Computed values

At the r2SCAN ΔSCF on HSE06 geometries level, an O atom (bonded to 1 P at 1.63 Å and 1 Si at 1.65 Å with an angle of 153°; bonded to the added P; at the Si/SiO2 interface at the channel's lower face) at a Si dangling bond (backed by two Si and one O) with P in place of the Si (charge 0; 0.4 Å into the Si from the Si/SiO2 interface at the channel's lower face) in a stack of HfO2/SiO2 on Si(001) (remark: atoms' shifts narrowly missed their lab check; one small model of the interface) shows an O 1s core-level shift relative to the same atom in the defect-free structure of 0.18 eV. According to LAK ΔSCF on r2SCAN geometries, an O atom (of a hydroxyl; neighbours Ga at 1.88 Å (which has 4 O), In at 2.21 Å (5 O); H at 0.975 Å; 0.97 Å from the defect) at interstitial H (charge -1; as a hydroxyl; nearest metals Ga at 2.4 Å, Ga at 2.5 Å, Ga at 2.8 Å, In at 2.9 Å and In at 3.2 Å) in a-InGaO (In:Ga = 1:2) (remark: a learned potential made the glass; metals trap two of the electrons, and in HSE06 such forms are almost never as stable as charge +1; includes a lasting rearrangement of the glass; without the cell's charged background, about 0.2 eV higher per unit of positive charge) has a core-electron binding energy shift ΔCEBE of O 1s from the O mean in the defect-free film of 1.33 eV. At the r2SCAN ΔSCF on HSE06 geometries level, an O atom (bonded to 3 Al at 1.79 to 1.85 Å; 2.5 Å from the defect's centre; 5.3 Å into the amorphous Al2O3 from the other interface) at an O vacancy (charge 0; 5.2 Å into the amorphous Al2O3 from the interface) in a stack of non-crystalline Al2O3 layer over a non-crystalline In3GaZn2O8 underlayer (remark: atoms' shifts narrowly missed their lab check; one small model of the interface) shows an O 1s core-level shift relative to the same atom in the defect-free structure of 0.00 eV. According to PBEsol ΔSCF on r2SCAN+rVV10 geometries, an O atom (bonded to H and C) of intact adsorbed HCOOH on clean Pt(111) surface (coverage 0.94 × 10¹⁴ cm⁻²) (remark: not checked against measurements) has an O 1s CLS with the bare substrate's work function added, vs. gaseous HCOOH (O site bonded to H and C) of -1.96 eV. According to PBEsol ΔSCF on HSE06 geometries, an O atom (bonded to 1 Si at 1.68 Å and 2 Al at 1.89 to 1.97 Å; 2.3 Å from the defect's centre; 0.6 Å into the amorphous SiO2 from the interface) at an O vacancy with added H (charge -1; 1.4 Å into the amorphous Al2O3 from the interface) in a stack of non-crystalline Al2O3 layer over a non-crystalline SiO2 underlayer (remark: atoms' shifts narrowly missed their lab check; one small model of the interface; includes a wider rearrangement of the stack; includes this model's interface dipole) has a core-level shift (CLS) of O 1s from its mean binding energy inside the pristine (defect-free) amorphous Al2O3 of 0.57 eV, an initial-state part of ΔEB(O 1s) w.r.t. the mean EB of interior sites in amorphous Al2O3 with the defect absent of 0.65 eV and a final-state contribution to the O 1s core-level shift relative to the mean line inside defect-free amorphous Al2O3 of -0.08 eV. According to HSE06 ΔSCF, an O atom (bonded to 2 Hf at 2.06 to 2.36 Å and 2 Zr at 2.14 to 2.28 Å; 2.4 Å from the defect's centre; 5.4 Å into the orthorhombic Hf0.5Zr0.5O2 from the interface) at an O vacancy (charge +1; spin moment 1 μB; 4.5 Å into the orthorhombic Hf0.5Zr0.5O2 from the interface) in a stack of o-Hf0.5Zr0.5O2(100) on a-SiO2 (remark: atoms' shifts narrowly missed their lab check; one small model of the interface; the alloy is an ordered stand-in; the mean of any spin-split line) has an O 1s core-level binding-energy shift relative to the mean line inside the defect-free orthorhombic Hf0.5Zr0.5O2 of 0.41 eV. At the PBEsol ΔSCF on r2SCAN geometries level, an O atom (bonded to 1 C at 1.30 Å, 1 Ti at 2.08 Å and 1 Zr at 2.18 Å; bonded to the added C; 1.7 Å into the monoclinic ZrO2(010) from the electrode's outer plane) at interstitial C (1.3 Å outside the electrode's outer plane) in a stack of m-phase ZrO2(010) film between TiN(001) contacts with 5.5 added oxygen atoms per square nanometer (remark: atoms' shifts narrowly missed their lab check; one small model of the interface; the shift's zero is unsure by a few tenths of an eV) shows an O 1s core-level shift relative to the mean binding energy 3 to 5.5 Å from the metal in defect-free monoclinic ZrO2(010) of 1.94 eV, an O 1s ΔBE, initial-state part (ref. mean line 3–5.5 Å from the metal in defect-free m-ZrO2(010)) of 1.63 eV and a final-state relaxation contribution to the O 1s binding energy shift relative to the average for atoms 3 to 5.5 Å from the metal in pristine monoclinic ZrO2(010) of 0.31 eV. At the HSE06 ΔSCF on r2SCAN geometries level, an O atom (neighbours Ga at 1.84 Å (which has 4 O), Ga at 1.90 Å (4 O), In at 2.14 Å (5 O); 2.1 Å from the defect) at an O vacancy (charge +2; the missing O was bonded to 1 In, 2 Ga and 1 Zn; nearest metals In at 1.9 Å, Ga at 2.2 Å, Zn at 2.2 Å, Ga at 2.3 Å and Zn at 2.9 Å) in amorphous In-Ga-Zn-O (In:Ga:Zn = 2:1:1) (remark: not checked against measurements; a learned potential made the glass; without the cell's charged background, about 0.2 eV higher per unit of positive charge) shows a core-electron binding energy shift ΔCEBE of O 1s from the O mean in the defect-free film of 0.68 eV.